{"formula": "Si", "case": "Si–B defect pair (Siᵢ–B_Si), total magnetization (μB): 1 for q = 0, 0 for q = -1", "xc": "HSE06 + one-dimensional multiphonon theory", "remark": "one charge is never the lowest (negative U); from an extrapolated curve; other routes probably dominate; such values missed their lab check badly, and real capture can be far faster", "hole capture cross section by direct multiphonon emission at 300 K for the defect in charge state -1 [cm²]": 6.4e-19, "hole capture cross section by direct multiphonon emission at 150 K for the defect in charge state -1 [cm²]": 1.1e-20, "hole capture cross section by direct multiphonon emission at 450 K for the defect in charge state -1 [cm²]": 7.2e-18, "nonradiative hole capture coefficient at 300 K, direct multiphonon emission, for a centre initially in charge state -1 [cm³/s]": 1e-11, "local Arrhenius activation energy of the cross-section for capturing a hole at charge -1, near 300 K [eV]": 0.16}
{"formula": "4H-SiC", "sg": "P63mc", "case": "vanadium (V, which isn't a vacancy) on Si's site next to a vacancy of C, on the hexagonal site of C and the hexagonal site of Si, net spin 1 μB at charge 0 and 0 μB at charge -1", "xc": "HISS + one-dimensional multiphonon theory with HSE06 coupling", "remark": "the spin is unsure; the carrier changes its orbital on the way; such values missed their lab check badly, and real capture can be far faster", "direct multiphonon electron capture cross-section at 300 K, charge state 0 [cm²]": 5.3e-21}
{"formula": "OZn", "case": "H–Sn defect pair (Hᵢ–Sn_Zn), total magnetization (μB): 1 for q = +2, 0 for q = +1", "xc": "r²SCAN + one-dimensional multiphonon theory with HSE06 coupling", "remark": "one charge is never the lowest (negative U); the pair isn't bound at some charges; from an extrapolated curve; near or past the s-wave limit, so it only shows fast capture; such values missed their lab check badly, and real capture can be far faster", "direct multiphonon electron capture cross-section at 300 K, charge state +2 [cm²]": 3.8e-13}